First-principles data

formula & theory & remark & result \\
\hline
amorphous Ta$_2$O$_5$-Ga$_2$O$_3$-Nb$_2$O$_5$ (molar ratio 50:34:16) & DFT (r2SCAN) & a learned potential made the glass & static relative permittivity 16.3 \\
amorphous SnO$_2$-GeO$_2$-Ga$_2$O$_3$ (molar ratio 77.2:16.9:5.8) & r2SCAN+rVV10 & a learned potential made the glass & dens. 6.169 g cm⁻³; Young's modulus E 118 GPa; average cation CN 5.60; avg. bond length 2.021 angstrom; per-atom formation energy -1.75 eV/atom \\